Computed values

[r²SCAN ΔSCF on r²SCAN+rVV10 geometries] (2×2)-O/Ru(0001) (0.25 ML, hcp hollow), surface Ru atom (bonded to 9 Ru, and to S of the adsorbate; 1.2 Å below the adsorbate-free surface's top heavy atom) beside intact adsorbed EtSH, areal coverage of 0.99 per square nanometer (remark: its lab check passed, but had no case like this): BE(Ru 3d5/2) relative to the Fermi edge with single-line experimental calibration = 279.65 eV, Ru 3d5/2 core-level shift with respect to the substrate line = -0.35 eV, Ru 3d5/2 BE shift from the substrate line (initial-state part only) = -0.36 eV, core-hole screening contribution to the Ru 3d5/2 BE shift relative to the substrate signal = 0.01 eV
[PBEsol ΔSCF on r²SCAN+rVV10 geometries] clean RuAl(110) surface, surface Ru atom (bonded to 6 Al and 4 Ru, and to 2 Cl of the adsorbate; 0.2 Å above the adsorbate-free surface's top heavy atom) beside reacted SiCl4 (split into Cl2Si (on Ru) and 2 × Cl (on Al and Ru)), areal coverage of 1.00 per square nanometer (remark: its lab check passed, but had no case like this; its calibration, in a metal, may not carry over; other products may be lower): BE(Ru 3d5/2) relative to the Fermi edge with single-line experimental calibration = 278.88 eV